DFT results

B3LYP-D4/C-PCM run on Si–H bond cleavage in the silicon cluster model Si(SiH3)(OH)2-H by NH2O⁻ in aqueous solution, 3 further explicit waters, etchant at 1 mol/L, associative path (remark: this method missed its lab check; a lower path may exist) finished: Gibbs energy change at 25 °C on going from the structure at the foot of the ωB97M-V barrier to the one at its top = 82.7 kJ/mol
B3LYP-D4/C-PCM run on Si–H cleavage reaction of SiH2(OH)-H with OH⁻ in water, 3 further explicit waters, etchant at 1 mol/L, associative path (remark: this method missed its lab check) finished: Gibbs energy change at 25 °C on going from the structure at the foot of the ωB97M-V barrier to the one at its top = 77.4 kJ/mol
B3LYP-D4/C-PCM run on NH2O⁻-induced Ge–Ge cleavage of GeH(GeH3)(OH)-GeH3 in water (cluster model for Ge), 3 further explicit waters, etchant at 1 mol/L, associative path (remark: this method missed its lab check; ωB97M-V's barriers for Ge and SiGe are far above those from measured etch rates) finished: Gibbs energy change at 25 °C on going from the structure at the foot of the ωB97M-V barrier to the one at its top = 77.2 kJ/mol
B3LYP-D4/C-PCM run on aqueous reaction of the OH⁻ ion with Sn(OH)3-NHSn(OH)3 (a model cluster for the oxidised surface of tin nitride) that breaks the Sn–N bond, 3 further explicit waters, etchant at 1 mol/L, hydrolysis (remark: this method missed its lab check; the metal has fewer neighbors than in many solids, so may react far more easily than its film; the metal may hold too few waters; ωB97M-V's barriers on metals are below measured ones; forms with a further bridge, which can be much lower, were left out) finished: Gibbs energy change at 25 °C on going from the structure at the foot of the ωB97M-V barrier to the one at its top = 66.5 kJ/mol
B3LYP-D4/C-PCM run on the aqueous cleavage of the Si-O bond of Si(OH)2F-OSi(OH)3 (a cluster model of SiO2) by HF2⁻, 2 further explicit waters, etchant at 1 mol/L, associative path (remark: this method missed its lab check) finished: Gibbs energy change at 25 °C on going from the structure at the foot of the ωB97M-V barrier to the one at its top = 57.5 kJ/mol
B3LYP-D4/C-PCM run on Si-O cleavage by aqueous HF/H3PO4 in a Si(OH)F2-OSiH3 cluster representing SiO2, 3 further explicit waters, etchant at 1 mol/L, its parts already together, associative path (remark: this method missed its lab check) finished: Gibbs energy change at 25 °C on going from the structure at the foot of the ωB97M-V barrier to the one at its top = 41.7 kJ/mol
B3LYP-D4/C-PCM run on acid hydrolysis of the Si–N bond in the silicon nitride cluster model SiF3-N(SiH3)2 by H3O⁺ in aqueous solution, 6 further explicit waters, etchant at 1 mol/L, associative path (remark: this method missed its lab check; probably too high, as the hydronium must stay beside the bond; ωB97M-V's Si-N barriers are far below those from measured etch rates) finished: Gibbs energy change at 25 °C on going from the structure at the foot of the ωB97M-V barrier to the one at its top = 43.4 kJ/mol
B3LYP-D4/C-PCM run on the aqueous cleavage of the Si-N bond of SiF3-N(SiH3)2 (a cluster model of silicon nitride) by water, 1 further explicit water, in pure water, associative path (remark: this method missed its lab check; ωB97M-V's Si-N barriers are far below those from measured etch rates) finished: Gibbs energy change at 25 °C on going from the structure at the foot of the ωB97M-V barrier to the one at its top = 63.1 kJ/mol
B3LYP-D4/C-PCM run on Si-O bond-breaking step in wet etching of Hf silicate by aqueous HF plus H3O⁺ (cluster model SiF3-OHf(OH)3), 3 further explicit waters, etchant at 1 mol/L, its parts already together, associative path (remark: this method missed its lab check; the metal has fewer neighbors than in many solids, so may react far more easily than its film; the metal may hold too few waters; forms with a further bridge, which can be much lower, were left out) finished: Gibbs energy change at 25 °C on going from the structure at the foot of the ωB97M-V barrier to the one at its top = 39.3 kJ/mol
B3LYP-D4/C-PCM run on aqueous cleavage of the Sn-O bond of Sn(CH3)2(OH)-OSn(OH)2CH3 (a cluster model of a tin-oxo resist) by acid hydrolysis with H3O⁺, 3 further explicit waters, etchant at 1 mol/L, hydrolysis (remark: this method missed its lab check; rough, as its top isn't a saddle; the metal has fewer neighbors than in many solids, so may react far more easily than its film; the metal may hold too few waters; ωB97M-V's barriers on metals are below measured ones; forms with a further bridge, which can be much lower, were left out) finished: Gibbs energy change at 25 °C on going from the structure at the foot of the ωB97M-V barrier to the one at its top = 42.9 kJ/mol
B3LYP-D4/C-PCM run on aqueous-phase B–N bond cleavage of B(NH2)2–NHB(NH2)2 via acid hydrolysis with the H3O⁺ cation (cluster model of boron nitride), 3 further explicit waters, etchant at 1 mol/L, associative path (remark: this method missed its lab check; probably overstates the barrier, as another protonated group would leave first) finished: Gibbs energy change at 25 °C on going from the structure at the foot of the ωB97M-V barrier to the one at its top = 47.4 kJ/mol
B3LYP-D4/C-PCM run on HCl-induced Nb–N bond rupture in the oxidized niobium nitride surface model NbO(OH)2-NHNbO(OH)2 under aqueous conditions, 3 further explicit waters, etchant at 1 mol/L, its parts already together, a path on which the metal first binds the new group (remark: this method missed its lab check; the metal has fewer neighbors than in many solids, so may react far more easily than its film; the metal may hold too few waters; ωB97M-V's barriers on metals are below measured ones; forms with a further bridge, which can be much lower, were left out) finished: Gibbs energy change at 25 °C on going from the structure at the foot of the ωB97M-V barrier to the one at its top = 29.9 kJ/mol
B3LYP-D4/C-PCM run on Zn–O scission by HF2⁻(aq) in a cluster model of In, Ga, Zn or Sn oxide such as IGZO or ITO (Zn(OH)(H2O)2–OSn(OH)3), 3 further explicit waters, etchant at 1 mol/L, a path on which the metal first binds the new group (remark: this method missed its lab check; the metal has fewer neighbors than in many solids, so may react far more easily than its film; the metal may hold too few waters; ωB97M-V's barriers on metals are below measured ones; forms with a further bridge, which can be much lower, were left out) finished: Gibbs energy change at 25 °C on going from the structure at the foot of the ωB97M-V barrier to the one at its top = 35.2 kJ/mol
B3LYP-D4/C-PCM run on aqueous oxidation of the Si-Sb bond of SiH2(OH)-SbH2 (a cluster model of antimony-doped silicon) by peracetic acid with HF, 3 further explicit waters, etchant at 1 mol/L, its parts already together, one-step oxidation (remark: this method missed its lab check) finished: Gibbs energy change at 25 °C on going from the structure at the foot of the ωB97M-V barrier to the one at its top = 66.6 kJ/mol
B3LYP-D4/C-PCM run on the aqueous cleavage of the Si-O bond of SiF3-OSi(OH)3 (a cluster model of SiO2) by H3PO4, 2 further explicit waters, etchant at 1 mol/L, associative path (remark: this method missed its lab check; a lower path may exist) finished: Gibbs energy change at 25 °C on going from the structure at the foot of the ωB97M-V barrier to the one at its top = 42.6 kJ/mol
B3LYP-D4/C-PCM run on Ge–Ge bond scission in the Ge model cluster GeH2(GeH3)–GeH3 by F⁻(aq), 2 further explicit waters, etchant at 1 mol/L, direct path with no adduct (remark: this method missed its lab check; ωB97M-V's barriers for Ge and SiGe are far above those from measured etch rates) finished: Gibbs energy change at 25 °C on going from the structure at the foot of the ωB97M-V barrier to the one at its top = 152.0 kJ/mol
B3LYP-D4/C-PCM run on aqueous-phase reaction of HF, aided by H3O⁺, with the silicon nitride model compound Si(NHSiH3)(OH)2-NHSiH3 to break the Si–N bond, 3 further explicit waters, etchant at 1 mol/L, its parts already together, associative path (remark: this method missed its lab check; rough, as its top isn't a saddle; ωB97M-V's Si-N barriers are far below those from measured etch rates) finished: Gibbs energy change at 25 °C on going from the structure at the foot of the ωB97M-V barrier to the one at its top = 19.6 kJ/mol
B3LYP-D4/C-PCM run on Si–N bond cleavage in Si(OH)3-N(CH3)SiH3 (a cluster model of SiCN) by F⁻ in aqueous solution, 3 further explicit waters, etchant at 1 mol/L, associative path (remark: this method missed its lab check; ωB97M-V's Si-N barriers are far below those from measured etch rates) finished: Gibbs energy change at 25 °C on going from the structure at the foot of the ωB97M-V barrier to the one at its top = 74.9 kJ/mol
B3LYP-D4/C-PCM run on Si-H oxidation in Si(OSiH3)3-H by aqueous Cl2 (Si native oxide cluster model), 3 further explicit waters, etchant at 1 mol/L, one-step oxidation (remark: this method missed its lab check) finished: Gibbs energy change at 25 °C on going from the structure at the foot of the ωB97M-V barrier to the one at its top = 76.5 kJ/mol
B3LYP-D4/C-PCM run on the aqueous oxidation of the Si-H bond of SiH3-H by peracetic acid with HF, 3 further explicit waters, etchant at 1 mol/L, its parts already together, one-step oxidation (remark: this method missed its lab check) finished: Gibbs energy change at 25 °C on going from the structure at the foot of the ωB97M-V barrier to the one at its top = 120.5 kJ/mol
B3LYP-D4/C-PCM run on aqueous cleavage of the Si-O bond of Si(OH)3-OC2H5 (a cluster model of deposited SiO2) by H3PO4, 3 further explicit waters, etchant at 1 mol/L, associative path (remark: this method missed its lab check) finished: Gibbs energy change at 25 °C on going from the structure at the foot of the ωB97M-V barrier to the one at its top = 63.7 kJ/mol
B3LYP-D4/C-PCM run on the aqueous cleavage of the Ge-O bond of GeH2(GeH3)-OH (a cluster model of germanium) by HF with H3O⁺, 3 further explicit waters, etchant at 1 mol/L, its parts already together, associative path (remark: this method missed its lab check; rough, as its top isn't a saddle) finished: Gibbs energy change at 25 °C on going from the structure at the foot of the ωB97M-V barrier to the one at its top = 13.7 kJ/mol
B3LYP-D4/C-PCM run on the aqueous cleavage of the Si-Ge bond of Si(GeH3)(SiH3)(OH)-GeH3 (a cluster model of SiGe) by HF, 3 further explicit waters, etchant at 1 mol/L, associative path (remark: this method missed its lab check; ωB97M-V's barriers for Ge and SiGe are far above those from measured etch rates) finished: Gibbs energy change at 25 °C on going from the structure at the foot of the ωB97M-V barrier to the one at its top = 85.9 kJ/mol
B3LYP-D4/C-PCM run on the aqueous cleavage of the Si-N bond of Si(OSiH3)3-NHSiH3 (a cluster model of silicon oxynitride) by HF with H3PO4, 3 further explicit waters, etchant at 1 mol/L, its parts already together, associative path (remark: this method missed its lab check; ωB97M-V's Si-N barriers are far below those from measured etch rates) finished: Gibbs energy change at 25 °C on going from the structure at the foot of the ωB97M-V barrier to the one at its top = 50.2 kJ/mol
B3LYP-D4/C-PCM run on aqueous cleavage of the Si-O bond of Si(OH)3-OGe(OH)3 (a cluster model of SiGe's oxide) by OH⁻ with N(CH3)4⁺, 3 further explicit waters, etchant at 1 mol/L, its parts already together, associative path (remark: this method missed its lab check) finished: Gibbs energy change at 25 °C on going from the structure at the foot of the ωB97M-V barrier to the one at its top = 64.9 kJ/mol
B3LYP-D4/C-PCM run on the aqueous cleavage of the Si-O bond of Si(OH)3-OAs(OH)2 (a cluster model of arsenic-doped oxide) by H3PO4 with H3O⁺, 3 further explicit waters, etchant at 1 mol/L, its parts already together, associative path (remark: this method missed its lab check) finished: Gibbs energy change at 25 °C on going from the structure at the foot of the ωB97M-V barrier to the one at its top = 40.1 kJ/mol
B3LYP-D4/C-PCM run on the aqueous cleavage of the Sc-O bond of Sc(OH)2(H2O)-OSi(OH)3 (a cluster model of a silicate of Sc) by HCl, 3 further explicit waters, etchant at 1 mol/L, its parts already together, a path on which the metal first binds the new group (remark: this method missed its lab check; the metal has fewer neighbors than in many solids, so may react far more easily than its film; the metal may hold too few waters; ωB97M-V's barriers on metals are below measured ones; forms with a further bridge, which can be much lower, were left out) finished: Gibbs energy change at 25 °C on going from the structure at the foot of the ωB97M-V barrier to the one at its top = 55.3 kJ/mol
B3LYP-D4/C-PCM run on oxidation of the Si-C bond of Si(OSiH3)(OH)2-CH3, a molecular model of low-k SiOCH, by H2O2 with added F⁻ ion in aqueous solution, 3 further explicit waters, etchant at 1 mol/L, its parts already together, multistep oxidation (remark: this method missed its lab check) finished: Gibbs energy change at 25 °C on going from the structure at the foot of the ωB97M-V barrier to the one at its top = 147.5 kJ/mol
B3LYP-D4/C-PCM run on Si(SiH3)3–Cl + HF reaction in water (Si–Cl cleavage, cluster model of Si following a halogen etch), 2 further explicit waters, etchant at 1 mol/L, associative path (remark: this method missed its lab check) finished: Gibbs energy change at 25 °C on going from the structure at the foot of the ωB97M-V barrier to the one at its top = 78.0 kJ/mol
B3LYP-D4/C-PCM run on hydrated F⁻ cleaving the SiH2-SiH2 Si-Si bond of ring SiH2(SiH2)5, a cluster model of amorphous silicon, 3 further explicit waters, etchant at 1 mol/L, associative path (remark: this method missed its lab check) finished: Gibbs energy change at 25 °C on going from the structure at the foot of the ωB97M-V barrier to the one at its top = 117.8 kJ/mol
B3LYP-D4/C-PCM run on hydrolytic cleavage of the molybdenum–oxygen bond of the MoO3 model compound MoO2(OH)-OMoO2OH by H2O in an aqueous medium, no further explicit waters, etchant at 1 mol/L, hydrolysis (remark: this method missed its lab check; the metal has fewer neighbors than in many solids, so may react far more easily than its film; the metal may hold too few waters; ωB97M-V's barriers on metals are below measured ones; forms with a further bridge, which can be much lower, were left out) finished: Gibbs energy change at 25 °C on going from the structure at the foot of the ωB97M-V barrier to the one at its top = 41.1 kJ/mol
B3LYP-D4/C-PCM run on H3PO4-induced splitting of Si(OH)3-OSi(OH)3 (SiO2 model cluster) at its Si–O bond under aqueous conditions, no further explicit waters, etchant at 1 mol/L, associative path (remark: this method missed its lab check) finished: Gibbs energy change at 25 °C on going from the structure at the foot of the ωB97M-V barrier to the one at its top = 102.6 kJ/mol